| formula | functional | remark | log10 of the forward rate constant in s⁻¹ at 200 °C | log10 of the forward rate constant in s⁻¹ at 300 °C | log10 of the forward rate constant in s⁻¹ at 400 °C | log10(k$_{rev}$/s⁻¹) at 300 °C, per site at unit coverages |
|---|---|---|---|---|---|---|
| reaction BC* → B* + C* on Al-terminated γ-TiAl(110) | harmonic transition-state theory on r2SCAN+rVV10//rev-vdW-DF2 | the same calculation in rev-vdW-DF2 missed its lab check on barriers; the slab's lower magnetic state isn't used | -0.1 | 2.2 | 3.9 | 6.1 |